- MgAl2Se4 (P-42m, #111), ordered P222 structure: HSE energy relative to the P-42m order -0.058 meV/atom